Relaxed structures from a DFT study of the reaction SiH2Br2(g) → SiH2Br* + Br* (dissociative adsorption; the two halves go to the two atoms of one dimer) at whichever two nearby dimer atoms give the lowest path (bare Si and bare Si) on clean Si(001)-2×1

They can include metastable forms and reference structures, such as a clean host or a free molecule. Learned potentials proposed many of the starting structures, and made any amorphous part.

A slab (Br2H34Si113), relaxed in r2SCAN+rVV10 with the first 64 atoms held:
149
Lattice="15.3748 0 0 0 15.3748 0 0 0 27.5" pbc="T T F"
H 1.922 0.789 6
H 5.766 0.789 6
H 9.609 0.789 6
H 13.453 0.789 6
H 1.922 3.055 6
H 5.766 3.055 6
H 9.609 3.055 6
H 13.453 3.055 6
H 1.922 4.633 6
H 5.766 4.633 6
H 9.609 4.633 6
H 13.453 4.633 6
H 1.922 6.899 6
H 5.766 6.899 6
H 9.609 6.899 6
H 13.453 6.899 6
H 1.922 8.476 6
H 5.766 8.476 6
H 9.609 8.476 6
H 13.453 8.476 6
H 1.922 10.742 6
H 5.766 10.742 6
H 9.609 10.742 6
H 13.453 10.742 6
H 1.922 12.32 6
H 5.766 12.32 6
H 9.609 12.32 6
H 13.453 12.32 6
H 1.922 14.586 6
H 5.766 14.586 6
H 9.609 14.586 6
H 13.453 14.586 6
Si 1.922 1.922 6.968
Si 5.766 1.922 6.968
Si 9.609 1.922 6.968
Si 13.453 1.922 6.968
Si 1.922 5.766 6.968
Si 5.766 5.766 6.968
Si 9.609 5.766 6.968
Si 13.453 5.766 6.968
Si 1.922 9.609 6.968
Si 5.766 9.609 6.968
Si 9.609 9.609 6.968
Si 13.453 9.609 6.968
Si 1.922 13.453 6.968
Si 5.766 13.453 6.968
Si 9.609 13.453 6.968
Si 13.453 13.453 6.968
Si 0 1.922 8.327
Si 3.844 1.922 8.327
Si 7.687 1.922 8.327
Si 11.531 1.922 8.327
Si 0 5.766 8.327
Si 3.844 5.766 8.327
Si 7.687 5.766 8.327
Si 11.531 5.766 8.327
Si 0 9.609 8.327
Si 3.844 9.609 8.327
Si 7.687 9.609 8.327
Si 11.531 9.609 8.327
Si 0 13.453 8.327
Si 3.844 13.453 8.327
Si 7.687 13.453 8.327
Si 11.531 13.453 8.327
Si 3.88 0.001 9.695
Si 7.65 0.001 9.693
Si 11.573 0 9.674
Si 15.331 0 9.676
Si 3.889 3.843 9.673
Si 7.649 3.844 9.675
Si 11.567 3.842 9.692
Si 15.335 3.843 9.692
Si 3.88 7.687 9.692
Si 7.653 7.688 9.692
Si 11.574 7.688 9.672
Si 15.327 7.689 9.673
Si 3.89 11.531 9.675
Si 7.648 11.53 9.676
Si 11.567 11.531 9.695
Si 15.337 11.53 9.695
Si 1.905 0.002 10.945
Si 9.623 -0.001 10.942
Si 1.937 3.84 10.934
Si 9.598 3.846 10.945
Si 1.902 7.693 10.937
Si 9.627 7.69 10.938
Si 1.94 11.532 10.941
Si 9.596 11.528 10.948
Si 5.768 3.84 11.122
Si 13.451 7.69 11.124
Si 5.768 11.531 11.126
Si 13.452 15.372 11.125
Si 5.766 0 11.16
Si 13.45 3.845 11.158
Si 5.765 7.689 11.153
Si 13.451 11.528 11.161
Si 1.925 1.927 12.274
Si 9.61 1.921 12.268
Si 1.908 5.765 12.252
Si 9.617 5.77 12.262
Si 1.92 9.61 12.272
Si 9.609 9.606 12.27
Si 1.922 13.453 12.269
Si 9.608 13.454 12.27
Si 13.451 1.906 12.546
Si 5.771 5.75 12.538
Si 13.44 5.784 12.547
Si 5.77 9.622 12.549
Si 5.769 1.937 12.554
Si 13.441 9.593 12.555
Si 5.768 13.439 12.552
Si 13.448 13.465 12.552
Si 0.101 1.806 13.803
Si 11.427 1.807 13.801
Si 3.742 2.043 13.811
Si 7.797 2.031 13.805
Si 3.728 5.657 13.769
Si 7.814 5.658 13.771
Si 0.096 5.88 13.791
Si 11.419 5.901 13.811
Si 0.1 9.495 13.804
Si 11.415 9.477 13.815
Si 3.744 9.729 13.803
Si 7.806 9.699 13.784
Si 3.739 13.344 13.802
Si 7.793 13.333 13.808
Si 0.104 13.563 13.801
Si 11.42 13.561 13.805
Si 2.865 0.005 14.535
Si 0.961 3.846 14.531
Si 10.569 3.854 14.515
Si 2.865 7.693 14.519
Si 0.977 11.528 14.536
Si 10.549 11.518 14.526
Si 8.667 15.369 14.538
Si 8.579 7.677 14.697
Si 8.353 3.852 15.236
Si 8.328 11.51 15.245
Si 10.889 -0.001 15.261
Si 3.19 3.866 15.253
Si 0.645 7.682 15.256
Si 10.897 7.686 15.32
Si 3.202 11.535 15.265
Si 0.643 15.372 15.262
H 5.858 5.561 15.763
Si 5.671 6.263 17.038
H 4.459 7.103 17.11
Br 7.429 7.719 17.141
Br 5.8 4.936 18.765
